crystal & system & method & remark & result \\
\hline
amorphous In-Ga mixed oxide with a molar In-to-Ga ratio of 1:2 & O atom (neighbours Ga at 1.84 Å (which has 4 O), Ga at 1.90 Å (4 O), Ga at 1.93 Å (4 O); 3.87 Å from the defect) at an O vacancy (charge +2; the missing O was bonded to 2 In and 1 Ga; nearest metals Ga at 2.2 Å, In at 2.5 Å, Ga at 2.5 Å, In at 2.9 Å and In at 3.5 Å) & r2SCAN & such values missed their lab check; a learned potential made the glass & ¹⁷O quadrupole coupling C_Q (eQV_zz/h) 6.01 MHz; η$_Q$ 0.25 \\
amorphous In-Zn mixed oxide with a molar In-to-Zn ratio of 1:5 & O atom (bonded to 2 In and 2 Zn; 3.92 Å from the defect) at interstitial H (charge +1; as a hydroxyl; nearest metals Zn at 2.3 Å, Zn at 2.4 Å, In at 2.5 Å, In at 2.7 Å and Zn at 2.9 Å) & HSE06 on r2SCAN geometries & such values missed their lab check; a learned potential made the glass & ¹⁷O quadrupole coupling C_Q (eQV_zz/h) -1.81 MHz \\
amorphous In-Ga mixed oxide with a molar In-to-Ga ratio of 1:5 & O atom (bonded to 3 Ga; 2.68 Å from the defect) at an O vacancy holding one H (charge -1; as H on metal; the missing O was bonded to 3 Ga; nearest metals Ga at 1.9 Å, Ga at 2.1 Å, Ga at 2.2 Å, Ga at 3.2 Å and Ga at 3.3 Å) & LAK on r2SCAN geometries & such values missed their lab check; a learned potential made the glass; metals trap two of the electrons, and in HSE06 such forms are almost never as stable as charge +1 & ¹⁷O quadrupole coupling C_Q (eQV_zz/h) 5.19 MHz \\
amorphous In-Ga mixed oxide with a molar In-to-Ga ratio of 2:1 & O atom (bonded to 3 In and 1 Ga; 2.76 Å from the defect) at an O vacancy (charge 0; the missing O was bonded to 3 In; nearest metals In at 1.6 Å, In at 1.9 Å, In at 2.3 Å, In at 3.3 Å and In at 3.5 Å) & LAK on r2SCAN geometries & such values missed their lab check; a learned potential made the glass & ¹⁷O quadrupole coupling C_Q (eQV_zz/h) -2.17 MHz \\
amorphous Ga-Zn mixed oxide with a molar Ga-to-Zn ratio of 5:1 & O atom (bonded to 3 Ga; 3.67 Å from the defect) at an O vacancy (charge 0; the missing O was bonded to 3 Ga; nearest metals Ga at 1.5 Å, Ga at 1.6 Å, Ga at 2.8 Å, Ga at 3.1 Å and Ga at 3.7 Å) & r2SCAN & such values missed their lab check; a learned potential made the glass & ¹⁷O quadrupole coupling C_Q (eQV_zz/h) 4.89 MHz; η$_Q$ 0.78 \\
amorphous Ga-Zn mixed oxide with a molar Ga-to-Zn ratio of 2:1 & O atom (bonded to 3 Ga; 2.70 Å from the defect) at an O vacancy with one H 2.6 Å away (charge -1; as H on metal; the missing O was bonded to 3 Ga; the metals nearest to the vacant site are Ga at 1.4 Å, Ga at 1.6 Å, Ga at 2.2 Å, Ga at 3.4 Å and Zn at 3.4 Å) & HSE06 on r2SCAN geometries & such values missed their lab check; a learned potential made the glass; metals trap two of the electrons & ¹⁷O quadrupole coupling C_Q (eQV_zz/h) 5.14 MHz \\
am-Ga$_2$O$_3$ & O atom (bonded to 3 Ga; 2.52 Å from the defect) at an O vacancy (charge +2; the missing O was bonded to 3 Ga; nearest metals Ga at 1.8 Å, Ga at 2.5 Å, Ga at 2.5 Å, Ga at 2.5 Å and Ga at 3.1 Å) & HSE06 on r2SCAN geometries & such values missed their lab check; a learned potential made the glass; includes a lasting rearrangement of the glass & ¹⁷O quadrupole coupling C_Q (eQV_zz/h) 6.14 MHz \\
amorphous In-Zn mixed oxide with a molar In-to-Zn ratio of 1:3 & O atom (bonded to 1 In and 3 Zn; 2.81 Å from the defect) at an O vacancy with one H 3.0 Å away (charge -1; as H on metal; the missing O was bonded to 1 In and 3 Zn; the metals nearest to the vacant site are Zn at 1.4 Å, Zn at 1.5 Å, In at 2.1 Å, Zn at 2.5 Å and Zn at 3.2 Å) & LAK on r2SCAN geometries & such values missed their lab check; a learned potential made the glass; it may ionize in a larger cell; metals trap two of the electrons, and in HSE06 such forms are almost never as stable as charge +1 & ¹⁷O quadrupole coupling C_Q (eQV_zz/h) -3.28 MHz \\
a-In–Ga–Zn–O with cation ratio In:Ga:Zn = 2:1:3 & O atom (bonded to 2 In and 1 Zn at 1.95 to 2.12 Å), defect-free, melt-quenched sample 3 & LAK on r2SCAN geometries & such values missed their lab check; a learned potential made the glass & ¹⁷O quadrupole coupling C_Q (eQV_zz/h) 4.42 MHz \\
a-In–Ga–Zn–O with cation ratio In:Ga:Zn = 1:4:1 & O atom (bonded to 3 Ga; 3.32 Å from the defect) at an O vacancy holding two H (charge +2; as one H on metal and a hydroxyl; the missing O was bonded to 3 Ga and 1 Zn; nearest metals Ga at 1.8 Å, Ga at 2.0 Å, Ga at 2.4 Å, Zn at 2.7 Å and Ga at 3.5 Å) & r2SCAN & such values missed their lab check; a learned potential made the glass & ¹⁷O quadrupole coupling C_Q (eQV_zz/h) 5.96 MHz; η$_Q$ 0.36 \\
amorphous In-Zn mixed oxide with a molar In-to-Zn ratio of 5:1 & O atom (bonded to 4 In at 2.09 to 2.39 Å) (the higher in coupling of 2 such), defect-free, melt-quenched sample 3 & LAK on r2SCAN geometries & such values missed their lab check; a learned potential made the glass & ¹⁷O quadrupole coupling C_Q (eQV_zz/h) 2.22 MHz \\
amorphous In-Zn mixed oxide with a molar In-to-Zn ratio of 1:1 & O atom (bonded to 2 In and 2 Zn; 3.67 Å from the defect) at an O vacancy (charge +2; the missing O was bonded to 1 In and 3 Zn; nearest metals In at 1.9 Å, Zn at 2.2 Å, Zn at 2.6 Å, Zn at 3.0 Å and Zn at 3.3 Å) & r2SCAN & such values missed their lab check; a learned potential made the glass; includes a lasting rearrangement of the glass & ¹⁷O quadrupole coupling C_Q (eQV_zz/h) -3.69 MHz; η$_Q$ 0.47 \\
a-In–Ga–Zn–O with cation ratio In:Ga:Zn = 3:2:1 & O atom (neighbours Ga at 1.97 Å (which has 5 O), In at 2.15 Å (6 O), Zn at 2.16 Å (4 O), Ga at 2.27 Å (5 O); 2.45 Å from the defect) at an O vacancy with one H 3.5 Å away (charge -1; as H on metal; the missing O was bonded to 1 Ga and 3 Zn; the metals nearest to the vacant site are Zn at 1.5 Å, Ga at 1.7 Å, Zn at 2.0 Å, In at 3.3 Å and Ga at 3.5 Å) & HSE06 on r2SCAN geometries & such values missed their lab check; a learned potential made the glass; metals trap two of the electrons, and in HSE06 such forms are almost never as stable as charge +1 & ¹⁷O quadrupole coupling C_Q (eQV_zz/h) 2.69 MHz; η$_Q$ 0.60 \\
InGaZnO$_4$ quenched into the amorphous state at 3 K ps⁻¹ & O atom (neighbours Ga at 1.81 Å (which has 4 O), Zn at 1.88 Å (4 O), In at 2.10 Å (5 O); 3.72 Å from the defect) at an O vacancy with one H 3.6 Å away (charge -1; as H on metal; the missing O was bonded to 2 In and 1 Zn; the metals nearest to the vacant site are Zn at 1.4 Å, Ga at 1.5 Å, In at 2.4 Å, Zn at 2.9 Å and Zn at 3.5 Å) & HSE06 on r2SCAN geometries & such values missed their lab check; a learned potential made the glass; metals trap two of the electrons, and in HSE06 such forms are almost never as stable as charge +1 & ¹⁷O quadrupole coupling C_Q (eQV_zz/h) 5.69 MHz; η$_Q$ 0.39 \\
amorphous In-Ga-Zn oxide (In:Ga:Zn = 2:3:1) & O atom (bonded to 1 In, 1 Ga and 1 Zn; 3.41 Å from the defect) at an O vacancy holding two H (charge +2; as one H on metal and a hydroxyl; the missing O was bonded to 1 In and 2 Ga; nearest metals Ga at 1.9 Å, In at 2.1 Å, Ga at 2.5 Å, In at 3.1 Å and Ga at 3.5 Å) & LAK on r2SCAN geometries & such values missed their lab check; a learned potential made the glass & ¹⁷O quadrupole coupling C_Q (eQV_zz/h) -5.18 MHz \\
a-In–Ga–Zn–O with cation ratio In:Ga:Zn = 2:1:2 & O atom (bonded to 1 In, 1 Ga and 2 Zn at 1.87 to 2.22 Å), defect-free, melt-quenched sample 7 & LAK on r2SCAN geometries & such values missed their lab check; a learned potential made the glass & ¹⁷O quadrupole coupling C_Q (eQV_zz/h) -3.84 MHz \\
amorphous In-Ga-Zn oxide (In:Ga:Zn = 1:3:6) & O atom (bonded to 1 In and 2 Zn; to 1 In and 3 Zn without the defect; 2.73 Å from the defect) at an O vacancy (charge +2; the missing O was bonded to 1 Ga and 3 Zn; nearest metals Zn at 2.2 Å, Ga at 2.3 Å, Zn at 2.5 Å, Zn at 2.6 Å and Ga at 3.1 Å) & r2SCAN & such values missed their lab check; a learned potential made the glass; includes a lasting rearrangement of the glass & ¹⁷O quadrupole coupling C_Q (eQV_zz/h) 4.36 MHz; η$_Q$ 0.17 \\
a-In–Ga–Zn–O with cation ratio In:Ga:Zn = 3:1:2 & O atom (bonded to 2 In, 1 Ga and 1 Zn; 3.24 Å from the defect) at an O vacancy holding two H (charge +2; as one H on metal and a hydroxyl; the missing O was bonded to 4 In; nearest metals In at 2.1 Å, In at 2.3 Å, In at 2.3 Å, In at 2.6 Å and Ga at 3.5 Å) & LAK on r2SCAN geometries & such values missed their lab check; a learned potential made the glass & ¹⁷O quadrupole coupling C_Q (eQV_zz/h) 3.72 MHz \\
a-In–Ga–Zn–O with cation ratio In:Ga:Zn = 1:2:1 & O atom (bonded to 1 In and 2 Ga; 2.84 Å from the defect) at an O vacancy holding two H (charge 0; as two H on metals; the missing O was bonded to 1 In, 1 Ga and 1 Zn; nearest metals Zn at 1.8 Å, Ga at 2.1 Å, In at 2.6 Å, Ga at 3.1 Å and Ga at 3.2 Å) & HSE06 on r2SCAN geometries & such values missed their lab check; a learned potential made the glass & ¹⁷O quadrupole coupling C_Q (eQV_zz/h) 5.84 MHz \\
a-In–Ga–Zn–O with cation ratio In:Ga:Zn = 3:1:1 & O atom (bonded to 3 In and 1 Zn; 2.71 Å from the defect) at an O vacancy (charge 0; the missing O was bonded to 4 In; nearest metals In at 1.9 Å, In at 2.3 Å, In at 2.6 Å, In at 2.6 Å and In at 2.8 Å) & r2SCAN & such values missed their lab check; a learned potential made the glass; it may ionize in a larger cell & ¹⁷O quadrupole coupling C_Q (eQV_zz/h) 2.71 MHz; η$_Q$ 0.06 \\
amorphous Ga-Zn mixed oxide with a molar Ga-to-Zn ratio of 1:1 & O atom (bonded to 3 Ga and 1 Zn; 3.32 Å from the defect) at an O vacancy (charge +2; the missing O was bonded to 2 Ga and 1 Zn; nearest metals Zn at 1.8 Å, Ga at 2.0 Å, Ga at 2.4 Å, Ga at 3.0 Å and Zn at 3.2 Å) & HSE06 on r2SCAN geometries & such values missed their lab check; a learned potential made the glass & ¹⁷O quadrupole coupling C_Q (eQV_zz/h) 3.03 MHz \\
a-In–Ga–Zn–O with cation ratio In:Ga:Zn = 4:1:1 & O atom (bonded to 3 In and 1 Zn; 2.67 Å from the defect) at interstitial H (charge +1; as a hydroxyl; nearest metals Zn at 2.4 Å, Ga at 2.5 Å, In at 2.6 Å, In at 2.8 Å and In at 2.9 Å) & r2SCAN & such values missed their lab check; a learned potential made the glass & ¹⁷O quadrupole coupling C_Q (eQV_zz/h) -1.66 MHz; η$_Q$ 0.78 \\
amorphous Ga-Zn oxide (Ga:Zn = 1:2) & O atom (bonded to 1 Ga and 2 Zn; 2.77 Å from the defect) at interstitial H (charge -1; as a hydroxyl; nearest metals Ga at 2.5 Å, Zn at 2.6 Å, Ga at 2.7 Å, Zn at 2.7 Å and Zn at 2.7 Å) & LAK on r2SCAN geometries & such values missed their lab check; a learned potential made the glass; metals trap two of the electrons, and in HSE06 such forms are almost never as stable as charge +1 & ¹⁷O quadrupole coupling C_Q (eQV_zz/h) 3.74 MHz \\
a-In–Ga–Zn–O with cation ratio In:Ga:Zn = 5:1:3 & O atom (bonded to 2 In and 2 Zn at 1.99 to 2.19 Å), defect-free, melt-quenched sample 6 & LAK on r2SCAN geometries & such values missed their lab check; a learned potential made the glass & ¹⁷O quadrupole coupling C_Q (eQV_zz/h) 3.16 MHz \\